When Ca2Co2BSi (Immm, No. 71) (-3% biaxial strain in the (100) plane) is calculated with LDA (remark: doubtful), the strain energy is 15.14 meV/atom. We ran r2SCAN on ThNF (R-3m) (+1.5% biaxial strain in the (0001) plane) and found that its strain energy is 5.927 meV/atom and its avg. in-plane stress (+ = tension) is 3.921 GPa. We ran PET-OMat-S (machine-learned potential) on Al3As2Sb (I-4m2) (-1.5% biaxial strain in the (001) plane) and found that its strain energy is 3.487 meV/atom and its avg. in-plane stress (+ = tension) is -1.482 GPa. We ran PBEsol on MgCdHg2Se4 (I-42m, No. 121) (+0.8% uniaxial strain along [100]) and found that its strain energy is 0.130 meV/atom and its applied uniaxial stress (σ > 0 for tension) is 0.189 GPa. We ran rVV10 on 3R-MoSe2 (R3m) (-3% uniaxial strain along [11-20], other dimensions held) and found that its strain energy is 10.52 meV/atom and its applied uniaxial stress (σ > 0 for tension) is -5.503 GPa. We ran LDA on Mo (+1.6% biaxial strain in the (111) plane) (remark: doubtful) and found that its strain energy is 10.45 meV/atom. When monoclinic ZrMo2O8 (C2/c, No. 15) (-0.8% uniaxial strain along [010]) is calculated with PBEsol, the strain energy is 0.137 meV/atom and the applied uniaxial stress (σ > 0 for tension) is -0.439 GPa. We ran PBEsol on CdSnO3 (P2_1/m, No. 11) (-0.75% uniaxial strain along [010]) and found that its strain energy is 0.441 meV/atom and its applied uniaxial stress (σ > 0 for tension) is -1.257 GPa. When Mg2CdHgTe4 (P3m1, No. 156) (+2% biaxial strain in the (0001) plane) is calculated with PBEsol, the strain energy is 5.533 meV/atom and the avg. in-plane stress (+ = tension) is 1.286 GPa. We ran SevenNet-0 (machine-learned potential) on Ir5Ni (P4/mmm, No. 123) (-1% biaxial strain in the (110) plane) and found that its strain energy is 1.966 meV/atom and its avg. in-plane stress (+ = tension) is -2.309 GPa. We ran PET-OMat-S (machine-learned potential) on MnAgZnIn (P4mm, No. 99) (-0.75% uniaxial strain along [110]) (remark: doubtful: it relaxed to a cell whose proportions differ from the given one's by over 8%) and found that its strain energy is 0.189 meV/atom and its applied uniaxial stress (σ > 0 for tension) is -0.518 GPa. When Li5CuO4 (C2/m, No. 12) (-1.5% biaxial strain in the (100) plane) is calculated with MACE-MPA-0 (machine-learned potential), the strain energy is 2.111 meV/atom and the avg. in-plane stress (+ = tension) is -2.278 GPa.